Calculated properties

When a Ga-for-Mg substitution in MgO (charge 0, spin 1/2, about Oh symmetry, nucleus: Mg with 6 O at 2.06 to 2.11 Å, 4.24 Å from the atom with the most spin, mean of 6 alike) is calculated with r²SCAN on HSE06 geometries (remark: this charge is never the stable one), the quadrupole coupling eQVzz/h of ²⁵Mg is -2.08 MHz and the net spin on the atom (in its Voronoi cell) is 0.009 electrons.
When Mg on Hf's site next to S on O's site in monoclinic HfO2 (space group P21/c) (charge -1, spin 1/2, on the O site with 3 Hf at a mean 2.08 Å, about C1 symmetry, nucleus: Mg with 4 O at 1.95 to 2.21 Å and 1 S at 2.36 Å, part of the defect, 2.36 Å from the atom with the most spin) is calculated with DD-PBE0 on HSE06 geometries (remark: this charge is never the stable one), the quadrupole coupling eQVzz/h of ²⁵Mg is -8.00 MHz and the net spin on the atom (in its Voronoi cell) is 0.009 electrons.